Calculated properties

formula, system, theory, remark, energy (enthalpy) relative to Ab Bc stacking [meV per unit cell], interlayer spacing between the facing atomic planes [Å], electrostatic potential step (vacuum above minus below) [mV]
parallel bilayer of BN with its upper layer shifted 1/6 of the cell's long diagonal from Ab Ab stacking, "under a vertical pressure of 4 GPa, sites lettered from the bottom, anions in capitals, Ab Bc is at 1/3", r2SCAN+rVV10, not checked against measurements, 33.14, 3.173, 55.1